Simulation summary

- V4InC2As (P-6m2): DFT-r2SCAN modulus of rigidity (G) 113 GPa, elastic modulus 275 GPa, transverse contraction ratio 0.21, ρ 6.90 g/cm3, bulk modulus under hydrostatic loading 159 GPa, universal anisotropy factor AU 0.16
- LiPbBiF8 (I-4): DFT-r2SCAN EFG tensor eigenvalue Vzz for Bi -4.14 ×10²¹ V/m², (Vxx − Vyy)/Vzz at the Bi site 0.00, Bi NQCC (absolute value) 42.2 MHz, maximum bismuth nuclear quadrupole resonance (NQR) frequency 7.03 MHz